Calculated properties

| compound | space group | case | theory | remark | result |
|---|---|---|---|---|---|
| HfW2TiSi4 | Pm | tantalum atom occupying a titanium lattice site, 1 out of 4 | DFT (PBEsol) | - | density of states within about 0.4 eV of the Fermi energy 0.417 states/eV per atom |
| Ba2YHfO6 | Fm-3m | Mo substituting for Hf, 1 in 4 | HSE12 | - | density of states within about 0.4 eV of the Fermi energy 0.157 states/eV per atom; spin polarisation of the electronic states near the Fermi level -90.41 %; total magnetic moment per cell 2 Bohr magnetons; maximum local spin moment 0.157 Bohr magnetons |
| SmCoGa5 | P4/mmm | - | DFT (r2SCAN) | not the ground state | density of states within about 0.4 eV of the Fermi energy 0.693 states/eV per atom; spin polarisation of the electronic states near the Fermi level 55.99 %; maximum local spin moment 5.192 Bohr magnetons |
| HfZr7N8 | C2/m | fluorine atom occupying a nitrogen lattice site (site 4 of 4), 1 out of 24 | DFT (PBEsol) | - | density of states within about 0.4 eV of the Fermi energy 0.332 states/eV per atom |
| Cu6Zn5Ge | P2/m | neutral Cu vacancy (next to 4 Cu, 1 Ge and 7 Zn), 24-atom cell | DFT (r2SCAN) | - | density of states within about 0.4 eV of the Fermi energy 0.249 states/eV per atom |
| LaIrSbO6 | P312 | nitrogen atom occupying an oxygen lattice site, 1 out of 18 | BLYP | - | density of states within about 0.4 eV of the Fermi energy 0.424 states/eV per atom; spin polarisation of the electronic states near the Fermi level -28.27 %; total magnetic moment per cell 1.992 Bohr magnetons; maximum local spin moment 0.538 Bohr magnetons |
| Ti6Al7 | R-3m | neutral titanium vacancy (16-fold site), calculated in a cell of 52 atoms | HSE12s | - | density of states within about 0.4 eV of the Fermi energy 0.429 states/eV per atom |
| Zr5Sn3N | P63/mcm | - | HISS | - | density of states within about 0.4 eV of the Fermi energy 0.390 states/eV per atom |
| Ir4NbSn7 | Immm | small pair separation | hybrid DFT (HSE06) | - | density of states within about 0.4 eV of the Fermi energy 0.296 states/eV per atom |
| RuZnSn4 | I4/mcm | neutral zinc on the tin site, calculated in a cell of 24 atoms | DFT (PBEsol) | doubtful | density of states within about 0.4 eV of the Fermi energy 0.236 states/eV per atom |
| GeSiCSn | Pmc21 | - | optB88-vdW | - | density of states within about 0.4 eV of the Fermi energy 0.062 states/eV per atom |
| Ba3MgAg3 | P-1 | neutral Ba vacancy (7-fold site), 28-atom cell | DFT (r2SCAN) | - | density of states within about 0.4 eV of the Fermi energy 0.665 states/eV per atom |
| TaNb7AsP7 | P2 | neutral arsenic on the phosphorus site (site 3 of 5), calculated in a cell of 32 atoms | hybrid DFT (HSE06) | - | density of states within about 0.4 eV of the Fermi energy 0.149 states/eV per atom |
| SnGe2Si3C2 | Cm | - | DFT (r2SCAN) | - | density of states within about 0.4 eV of the Fermi energy 0.129 states/eV per atom; ΔH_mix relative to Ge3Si3C2 (Pmm2) and Sn3Si3C2 (Pmm2) 53.20 meV/atom |
| Ta5NbC6 | P-3m1 | hafnium atom occupying a niobium lattice site, 1 out of 4 | DFT (PBEsol) | - | density of states within about 0.4 eV of the Fermi energy 0.301 states/eV per atom |
| ZrNb5Ir2 | P-4m2 | - | MS1 | - | density of states within about 0.4 eV of the Fermi energy 0.654 states/eV per atom |
| Ti17PbO18 | R3m | - | r²SCAN+SOC | - | density of states within about 0.4 eV of the Fermi energy 0.209 states/eV per atom |
| 1T-HfTe2 | - | magnesium atom occupying a hafnium lattice site, with 25% magnesium | optB88-vdW | - | density of states within about 0.4 eV of the Fermi energy 0.484 states/eV per atom |
| VMoO5 | P4/n | Zr substituting for Mo, 1 in 4 | DFT (r2SCAN) | - | density of states within about 0.4 eV of the Fermi energy 0.159 states/eV per atom; spin polarisation of the electronic states near the Fermi level 67.99 %; total magnetic moment per cell 1.995 Bohr magnetons; maximum local spin moment 0.439 Bohr magnetons |
| NbWGe2Si2 | P4mm | neutral Ge vacancy (next to 4 Ge, 1 Nb, 1 Si and 4 W), 24-atom cell | DFT (PBEsol) | - | density of states within about 0.4 eV of the Fermi energy 0.411 states/eV per atom |
| Ti2AlN | P63/mmc | Cl substituting for N, 1 in 8 | HISS | - | density of states within about 0.4 eV of the Fermi energy 0.334 states/eV per atom |
| Au | Fm-3m | Rh substituting for Au, 1 in 27 | hybrid DFT (HSE06) | doubtful | density of states within about 0.4 eV of the Fermi energy 0.209 states/eV per atom |
| SnPtSe4 | P-3m1 | gallium atom occupying a tin lattice site, 1 out of 4 | optB88-vdW | - | density of states within about 0.4 eV of the Fermi energy 0.246 states/eV per atom |
| YPt2Al3 | P-3m1 | tin atom occupying an aluminum lattice site, 1 out of 27 | TM | - | density of states within about 0.4 eV of the Fermi energy 0.377 states/eV per atom |